Calculated properties

Ge₆SSeTe₄ (No. 156) / vdW-DF-cx / formation enthalpy -0.19 eV/atom
ordered InP₀.₈Sb₀.₂ (No. 44) / MACE-MPA-0 (machine-learned potential) / formation enthalpy -0.19 eV/atom
Nb₂Pt₃ (No. 71) / rev-vdW-DF2 (remark: doubtful: it includes the strain energy of another functional's geometry) / formation enthalpy -0.68 eV/atom
Cu₅Pd₆Ta (No. 65) / r2SCAN meta-GGA / formation enthalpy -0.25 eV/atom
CdHgSe₃TeZn₂ (No. 8) / DFT-LDA (remark: doubtful: it includes the strain energy of another functional's geometry) / formation enthalpy -0.42 eV/atom
CaGa₃InTi₂ (No. 42) / GGA-PBEsol / formation enthalpy -0.42 eV/atom
As₄CdSi₂Zn (No. 82) / HSE06 hybrid DFT / formation enthalpy -0.24 eV/atom
BrCl₃Li₈O₂ (No. 38) / LAK (remark: doubtful: it includes the strain energy of another functional's geometry) / formation enthalpy -2.05 eV/atom
Co₂Ga₃Sn (No. 42) / r2SCAN meta-GGA / formation enthalpy -0.08 eV/atom
Rb3Te2Se (P3) / GGA-PBEsol / formation enthalpy -0.84 eV/atom
AuRhGeSeS3 (C2/m) / GGA-PBEsol / formation enthalpy -0.38 eV/atom
BPt₂Rh (No. 59) / GGA-PBEsol / formation enthalpy -0.20 eV/atom
Co₃Fe₂IrTi₆ (No. 107) / r2SCAN+rVV10 (remark: doubtful: it includes the strain energy of another functional's geometry) / formation enthalpy -0.48 eV/atom
ordered Mn₃Si₀.₇₅Ge₀.₂₅ (No. 221) / MACE-MPA-0 (machine-learned potential) / formation enthalpy -0.26 eV/atom
CaMgO₁₆P₄Sn₂ (No. 12) / r2SCAN meta-GGA / formation enthalpy -2.52 eV/atom
RhSb3Se4S4 (C2/m) / r2SCAN+D3(BJ) / formation enthalpy -0.32 eV/atom
Ag₂Au₆InSb (No. 5) / GGA-PBEsol / formation enthalpy -0.06 eV/atom
In4P2AsSb (Amm2) / AM05 (remark: doubtful: it includes the strain energy of another functional's geometry) / formation enthalpy -0.15 eV/atom
Co₃FeMn₂Pt₄ (No. 38) / PET-OMat-S (machine-learned potential) / formation enthalpy -0.09 eV/atom
CuGaSeTe (I212121) / r2SCAN meta-GGA / formation enthalpy -0.44 eV/atom
Al₂Pd (No. 225) / r2SCAN meta-GGA / formation enthalpy -0.64 eV/atom
La6RhTe2 (P-62m) / PET-OMat-S (machine-learned potential) / formation enthalpy -0.88 eV/atom
La₄O₄SSe₃ (No. 8) / r2SCAN meta-GGA (remark: doubtful: it includes the strain energy of another functional's geometry) / formation enthalpy -2.89 eV/atom
ScAuZn (P-62m) / r2SCAN meta-GGA / formation enthalpy -0.68 eV/atom
La4B2O5 (C2/m) / GGA-PBEsol / formation enthalpy -2.47 eV/atom
Cu₄HfY (No. 123) / r2SCAN+SOC (remark: doubtful: it includes the strain energy of another functional's geometry) / formation enthalpy -0.14 eV/atom
Al₃Ge₂NiSr₃ (No. 189) / MACE-MPA-0 (machine-learned potential) / formation enthalpy -0.39 eV/atom
Ag12SnSb3 (Fmm2) / GGA-PBEsol / formation enthalpy 0.00 eV/atom
PdZn₅ (No. 38) / r2SCAN meta-GGA / formation enthalpy -0.22 eV/atom
Ti2NbPd8 (C2/m) / r2SCAN+D3(BJ)-ATM / formation enthalpy -0.54 eV/atom
AgCuS (No. 62) / BLYP+D3 (remark: doubtful: it includes the strain energy of another functional's geometry) / formation enthalpy -0.34 eV/atom
Al₅CoNiRu₃ (No. 99) / DFT-LDA (remark: doubtful: it includes the strain energy of another functional's geometry) / formation enthalpy -0.66 eV/atom